First-principles data

At the DFT-r2SCAN level, Ba2Sr7 (P-31m) shows a Bader partial charge averaged over Ba sites of 0.23 e and a Bader partial charge averaged over Sr sites of -0.07 e.
At the DFT-r2SCAN level, Nb3MnGa2C2 (P3m1) shows a Bader partial charge averaged over Nb sites of 1.27 e, a Bader partial charge averaged over Mn sites of 0.88 e, a Bader partial charge averaged over Ga sites of -0.58 e and a Bader partial charge averaged over C sites of -1.76 e.